Simulation summary

Crystal	System	Functional	Remark	Vertical luminescence energy for valence-band hole capture, initial defect charge -5 [eV]
monoclinic hafnium oxide	point defect Re_Hf, net spin 1 μB at charge -4 and 0 μB at charge -5	HISS	an unsure charge correction; the host also self-traps holes; such values missed their lab check	5.06